First-principles data

Q: What does EAM (force field) give for Ti$_{3}$Ni$_{5}$ (Im-3m)?
A: The B$_{0}$ is 127 GPa.

Task: estimate the HSE06@PBE result for PbSnO$_{2}$ (P4mm) (+3.6% biaxial strain in the (001) plane, other dimensions held).
Answer: calculated band gap E$_{g}$ 1.84 eV

Q: What does optB88-vdW give for PbSiP$_{2}$ (R3m) (-0.8% biaxial strain in the (0001) plane)?
A: The energy relative to the unstrained structure is 1.295 meV/atom and the ⟨σ$_{∥}$⟩ (tension positive) is -0.973 GPa.

Q: What does DFT-LDA give for cadmium silicon arsenide (P3m1)?
A: The min. optical phonon freq. at Γ (imag. as negative) is 42.42 cm-1.

Q: What does PBE0@PBE give for SnPN$_{3}$ (Amm2)?
A: The calculated band gap E$_{g}$ is 3.38 eV.

Q: What does r2SCAN meta-GGA give for fluorite-type CoSi2 (Fm-3m) (-2% biaxial strain in the (001) plane)?
A: The min. optical phonon freq. at Γ (imag. as negative) is 321.5 cm-1.

Q: What does r2SCAN meta-GGA give for BaV3Mn4O12 (P1)?
A: The magnetization M is 1.05 μB per atom.

Task: estimate the DFT (PBE) result for a sheet of WSSe (on the lattice of TiSSe).
Answer: calculated minimum direct energy gap 1.181 eV

Q: What does PET-MAD-S 1.6 (machine-learned potential) give for magnesium oxide?
A: The B$_{0}$ is 163 GPa.
In experiments on it, the bulk modulus is 163 GPa (300 K, adiabatic).

Q: What does DFT (PBEsol) give for Co$_{2}$GeSi (P2$_{1}$) (-0.8% biaxial strain in the (100) plane)?
A: The calculated band gap E$_{g}$ is 0.00 eV.

Q: What does DFT (PBE) give for CuAl$_{2}$CGe (P3m1)?
A: The mass density is 4.463 g cm⁻³, the average nearest-neighbor distance ⟨d$_{NN}$⟩ is 2.197 Å, the unit-cell parameter a is 3.487 Å, the unit cell dimension c is 7.144 Å and the avg. NN distance at the Cu site (9 neighbors) is 2.685 Å.

Q: What does DFT (PBEsol) give for MnFe$_{6}$Pt$_{2}$Pd (P4mm) (-0.5% uniaxial strain along [001])?
A: The average DOS within approximately ±0.2 eV of the Fermi level is 0.885 states/eV per atom, the near-E$_{F}$ spin polarization is -12.15 %, the largest local spin magnetic moment μ$_{spin}$ is 2.895 Bohr magnetons, the energy relative to the unstrained structure is 0.136 meV/atom and the uniaxial stress (+ tensile, − compressive) is -0.629 GPa.

Q: What does DFT (PBEsol) give for LaLuCO (R3m) (+3% uniaxial strain along [0001], other dimensions held)?
A: The min. optical phonon freq. at Γ (imag. as negative) is 76.17 cm-1.

Q: What does HSE06 hybrid DFT give for Li$_{8}$HfO$_{6}$ (R-3) (on the lattice of Li8CeO6)?
A: The calculated band gap E$_{g}$ is 6.64 eV.

Q: What does HSE06 hybrid DFT give for GeSi7 (P-43m)?
A: The calculated band gap E$_{g}$ is 1.13 eV.

Task: estimate the DFT (PBE) result for rutile-type zirconia (+1.2% biaxial strain in the (001) plane).
Answer: min. optical phonon freq. at Γ (imag. as negative) 116.3 cm-1